DFT results

formula	system	theory	remark	log₁₀(k_0/s⁻¹) at 25 °C, with the zero-point term absorbed into the prefactor k_0	log10 of the first-order rate constant in s⁻¹ at 400 °C for a molecule adjacent to the bond	log₁₀(k_0/s⁻¹) at 400 °C, with the zero-point term absorbed into the prefactor k_0	log10 of the first-order rate constant in s⁻¹ at 900 °C for a molecule adjacent to the bond	log₁₀(k_0/s⁻¹) at 900 °C, with the zero-point term absorbed into the prefactor k_0
silicon-rich hydrogenated amorphous silicon nitride (SiN:H) with 13% H (modelled as Si52N56H16)	reaction Si-H + HBr → Si-Br + H2 of one molecule with one Si-H bond, at one 1.48 Å bond picked as typical, with the attacked Si bonded to 1 H, 2 N and 1 Si, and the leaving H to 1 Si	transition-state theory on r²SCAN+rVV10	not checked against measurements; the glass is a bond-switching model; other bonds change too; the highest of 3 saddles; the molecule is no longer intact at the start; rough, as the saddle's unstable mode wasn't resolved; a higher saddle may lie on the way; no tunnelling or back reaction	13.5	-1.3	13.2	4.9	13.3